Computed values

With HSE06, we obtain for hole transport in hexagonal PrPdP (P6_3/mmc, No. 194) a Seebeck coefficient at 300 K and a carrier concentration of 1e+18 cm⁻³ of -8 μV/K, a Seebeck coefficient at 300 K and a carrier concentration of 1e+19 cm⁻³ of -8 μV/K, a Seebeck coefficient at 300 K and a carrier concentration of 1e+20 cm⁻³ of -7 μV/K and a Seebeck coefficient at 300 K and a carrier concentration of 1e+21 cm⁻³ of -3 μV/K.

Calculations on n-type carriers in Péligot's salt (potassium chlorochromate) with r2SCAN + spin-orbit coupling (remark: The electrons are so heavy that they may hop rather than move in bands, which the calculation assumes) yield a Seebeck coefficient at 300 K and a carrier concentration of 1e+18 cm⁻³ of -743 μV/K, a Seebeck coefficient at 300 K and a carrier concentration of 1e+19 cm⁻³ of -545 μV/K, a Seebeck coefficient at 300 K and a carrier concentration of 1e+20 cm⁻³ of -348 μV/K and a Seebeck coefficient at 300 K and a carrier concentration of 1e+21 cm⁻³ of -160 μV/K.

Calculations on hole transport in orthorhombic Al4As2O9 (Pbam, No. 55) with HSE06 + spin-orbit coupling yield a Seebeck coefficient at 300 K and a carrier concentration of 1e+18 cm⁻³ of 744 μV/K, a Seebeck coefficient at 300 K and a carrier concentration of 1e+19 cm⁻³ of 546 μV/K, a Seebeck coefficient at 300 K and a carrier concentration of 1e+20 cm⁻³ of 349 μV/K and a Seebeck coefficient at 300 K and a carrier concentration of 1e+21 cm⁻³ of 164 μV/K.

With HSE06 + spin-orbit coupling, we obtain for electrons in Mg(IO3)2 (P21) a Seebeck coefficient at 300 K and a carrier concentration of 1e+18 cm⁻³ of -633 μV/K, a Seebeck coefficient at 300 K and a carrier concentration of 1e+19 cm⁻³ of -435 μV/K, a Seebeck coefficient at 300 K and a carrier concentration of 1e+20 cm⁻³ of -241 μV/K and a Seebeck coefficient at 300 K and a carrier concentration of 1e+21 cm⁻³ of -77 μV/K.

Calculations on hole transport in cubic rubidium hexafluoroscandate (Fm-3m, No. 225) with HSE06 + spin-orbit coupling (remark: The holes are so heavy that they may hop rather than move in bands, which the calculation assumes) yield a Seebeck coefficient at 300 K and a carrier concentration of 1e+18 cm⁻³ of 868 μV/K, a Seebeck coefficient at 300 K and a carrier concentration of 1e+19 cm⁻³ of 670 μV/K, a Seebeck coefficient at 300 K and a carrier concentration of 1e+20 cm⁻³ of 472 μV/K and a Seebeck coefficient at 300 K and a carrier concentration of 1e+21 cm⁻³ of 273 μV/K.

With r2SCAN + spin-orbit coupling, we obtain for hole transport in monoclinic Ca2BiF (P2_1/c, No. 14) (remark: The undoped crystal's own electrons and holes change the coefficient by 10 μV/K or more up to 10¹⁸ per cm³ at 900 K, and the second set's often at heavier doping and lower temperature too. Those values hang on the gap, and on giving electrons and holes the same relaxation time. r2SCAN usually makes a gap too narrow) a Seebeck coefficient at 300 K and a carrier concentration of 1e+18 cm⁻³ of 433 μV/K, a Seebeck coefficient at 300 K and a carrier concentration of 1e+19 cm⁻³ of 243 μV/K, a Seebeck coefficient at 300 K and a carrier concentration of 1e+20 cm⁻³ of 85 μV/K and a Seebeck coefficient at 300 K and a carrier concentration of 1e+21 cm⁻³ of 30 μV/K.

Calculations on holes in Pb6S5 (C2/m) with r2SCAN + spin-orbit coupling (remark: The undoped crystal's own electrons and holes change the coefficient by 10 μV/K or more up to 10²⁰ per cm³ at 300 K, up to 10²⁰ at 600 K and up to 10²¹ at 900 K, and the second set's often at heavier doping and lower temperature too. Those values, of which some even have their sign reversed, hang on the overlap, and on giving electrons and holes the same relaxation time. r2SCAN can close a real gap. HSE06 gives these bands no gap) yield a Seebeck coefficient at 300 K and a carrier concentration of 1e+18 cm⁻³ of -15 μV/K, a Seebeck coefficient at 300 K and a carrier concentration of 1e+19 cm⁻³ of -14 μV/K, a Seebeck coefficient at 300 K and a carrier concentration of 1e+20 cm⁻³ of 5 μV/K and a Seebeck coefficient at 300 K and a carrier concentration of 1e+21 cm⁻³ of 27 μV/K.

Calculations on n-type carriers in orthorhombic IrGa2 (Cmcm, No. 63) with r2SCAN + spin-orbit coupling (remark: The undoped crystal's own electrons and holes change the coefficient by 10 μV/K or more up to 10²¹ per cm³ at 300 K, up to 10²¹ at 600 K and up to 10²¹ at 900 K, and the second set's often at heavier doping and lower temperature too. Those values, of which some even have their sign reversed, hang on the overlap, and on giving electrons and holes the same relaxation time. HSE06 gives these bands no gap) yield a Seebeck coefficient at 300 K and a carrier concentration of 1e+18 cm⁻³ of 1 μV/K, a Seebeck coefficient at 300 K and a carrier concentration of 1e+19 cm⁻³ of 1 μV/K, a Seebeck coefficient at 300 K and a carrier concentration of 1e+20 cm⁻³ of 1 μV/K and a Seebeck coefficient at 300 K and a carrier concentration of 1e+21 cm⁻³ of 3 μV/K.

Calculations on hole transport in monoclinic alumina (C2/m, No. 12) with r2SCAN + spin-orbit coupling yield a Seebeck coefficient at 300 K and a carrier concentration of 1e+18 cm⁻³ of 659 μV/K, a Seebeck coefficient at 300 K and a carrier concentration of 1e+19 cm⁻³ of 460 μV/K, a Seebeck coefficient at 300 K and a carrier concentration of 1e+20 cm⁻³ of 264 μV/K and a Seebeck coefficient at 300 K and a carrier concentration of 1e+21 cm⁻³ of 88 μV/K.

Calculations on hole transport in orthorhombic strontium orthogermanate (Fddd, No. 70) with HSE06 + spin-orbit coupling yield a Seebeck coefficient at 300 K and a carrier concentration of 1e+18 cm⁻³ of 721 μV/K, a Seebeck coefficient at 300 K and a carrier concentration of 1e+19 cm⁻³ of 523 μV/K, a Seebeck coefficient at 300 K and a carrier concentration of 1e+20 cm⁻³ of 326 μV/K and a Seebeck coefficient at 300 K and a carrier concentration of 1e+21 cm⁻³ of 137 μV/K.

With HSE06 + spin-orbit coupling, we obtain for n-type carriers in B2 silver fluoride a Seebeck coefficient at 300 K and a carrier concentration of 1e+18 cm⁻³ of -362 μV/K, a Seebeck coefficient at 300 K and a carrier concentration of 1e+19 cm⁻³ of -176 μV/K and a Seebeck coefficient at 300 K and a carrier concentration of 1e+20 cm⁻³ of -50 μV/K.

Calculations on holes in Mg2SnO4 (Pbam) with HSE06 + spin-orbit coupling yield a Seebeck coefficient at 300 K and a carrier concentration of 1e+18 cm⁻³ of 602 μV/K, a Seebeck coefficient at 300 K and a carrier concentration of 1e+19 cm⁻³ of 407 μV/K, a Seebeck coefficient at 300 K and a carrier concentration of 1e+20 cm⁻³ of 237 μV/K and a Seebeck coefficient at 300 K and a carrier concentration of 1e+21 cm⁻³ of 134 μV/K.